First-principles data

MnFePtNi [Pmmm], +1.5% biaxial strain in the (001) plane
functional: DFT (PBE)
average DOS within approximately ±0.2 eV of the Fermi level: 1.088 states/eV per atom
mean magnitude of the group velocity on the Fermi surface: 2.926 10⁵ m/s
electron spin polarization in an energy window around E_F: -42.20 %
maximum site-projected spin moment: 3.369 μB
strain energy: 3.374 meV per atom
mean in-plane stress (negative in compression): 2.680 GPa

Fe2RuNi [R-3m], on the lattice of Fe2CoNi
functional: PW91
average DOS within approximately ±0.2 eV of the Fermi level: 1.342 states/eV per atom
mean magnitude of the group velocity on the Fermi surface: 2.878 10⁵ m/s
electron spin polarization in an energy window around E_F: 4.89 %
maximum site-projected spin moment: 1.668 μB

BaZrGe2 [Pmn21]
functional: DFT (PBEsol)
average DOS within approximately ±0.2 eV of the Fermi level: 0.603 states/eV per atom

epsilon-Hf3N2, +2% biaxial strain in the (0001) plane, other dimensions held
functional: DFT (PBEsol)
average DOS within approximately ±0.2 eV of the Fermi level: 0.336 states/eV per atom
strain energy: 17.22 meV per atom
mean in-plane stress (negative in compression): 9.681 GPa

VSn2S6 [P-3m1], +1% biaxial strain in the (0001) plane
functional: DFT-LDA
average DOS within approximately ±0.2 eV of the Fermi level: 0.349 states/eV per atom
electron spin polarization in an energy window around E_F: 82.23 %
maximum site-projected spin moment: 1.452 μB

TiNbWN3 [P3m1]
functional: rVV10
average DOS within approximately ±0.2 eV of the Fermi level: 0.424 states/eV per atom

Ti3MoSi4 [Pm], +1% uniaxial strain along [010]
functional: DFT (PBE)
average DOS within approximately ±0.2 eV of the Fermi level: 0.628 states/eV per atom
strain energy: 0.792 meV per atom
stress along the uniaxial loading direction (positive for tension): 1.638 GPa

NbP [P-6m2]
functional: PW91
average DOS within approximately ±0.2 eV of the Fermi level: 0.278 states/eV per atom